First-principles data

CdMgCa [Amm2, #38] was studied in r2SCAN meta-GGA, where its formation energy per atom equals -0.28 eV/atom. Within r2SCAN, of the electrons alone, at long wavelengths, ScCoPr2O6 [P21/c, #14] is found to have a RI of 2.341 and an optical anisotropy Δn of 0.026. Within r2SCAN meta-GGA, ThSe [P63/mmc] is found to have a crystal density of 9.76 g/cm3, a cohesive energy of the solid of 5.90 eV/atom and a Fermi-level density of states of 0.714 per eV per atom. Experiment gives ThSe (NaCl type, Fm-3m) a density of 10.16 g/cm³ (X-ray density, X-ray diffraction). RhAlO3 [R-3, #148] was studied in r2SCAN meta-GGA, where its cell volume per atom equals 9.6 Å3/atom.